r²SCAN predicts that Zn4AuCu (space group C2/m) has an E_f of -0.08 eV per atom. r²SCAN gives Ga2Pd4Y2Ca (space group C2/m) a Fermi-level DOS projected onto Ca 3d orbitals (per eV per Ca atom) of 0.24, a Fermi-level DOS projected onto Y 4d orbitals (per eV per Y atom) of 0.73, a Fermi-level DOS projected onto Pd 4d orbitals (per eV per Pd atom) of 0.20, a Fermi-level DOS projected onto Ga 4s orbitals (per eV per Ga atom) of 0.047 and a Fermi-level DOS projected onto Ga 4p orbitals (per eV per Ga atom) of 0.64. r²SCAN gives FrZn2HP2O8 (space group Cmce) a number of 2p electrons per oxygen atom in filled states of 5.1 and a VBM-referenced center of mass of the occupied O 2p partial DOS of -2.81 eV. r2SCAN+rVV10 predicts that osmium tetrachloride (space group Cmmm) has an electron DOS mass mde of 4.3 mₑ, a Nc at 300 K of 2.2e+20 per cm³, an energy distance to the next-lowest conduction band with the same spin orientation of 0.05 eV, a hole eff. mass of 1.8 mₑ, a mh* (DOS) of 7.2 mₑ and a Nv at 300 K of 4.8e+20 per cm³. r²SCAN predicts that AlBaF6 (space group R-3m) has a mean Bader charge on barium atoms of 1.78 e and a mean Bader charge on fluorine atoms of -0.74 e. r2SCAN+rVV10 gives Hg2GeSe4 (space group I-4) a modulus of rigidity (G) of 18.1 GPa, a Young's modulus of 47.0 GPa, a Poisson's ratio ν of 0.30, a mass per unit volume of 7.10 g/cc, a hydrostatic bulk modulus of 37.9 GPa and a universal elastic anisotropy (AU) of 1.2. Experimentally, it has a density of 7.231 g/cm³ (low-temperature tetragonal, calculated from lattice parameters, X-ray). r²SCAN predicts that Sn2AuY2 (space group C2/m) has a density of states at the Fermi level with spin-orbit coupling of 0.64 per eV per atom. r2SCAN+rVV10 gives BiBa3As (space group Cmmm) a reflectivity (450 nm) of 38 %, a reflectivity (550 nm) of 33 %, a reflectivity (633 nm) of 31 % and a reflectivity (650 nm) of 31 %.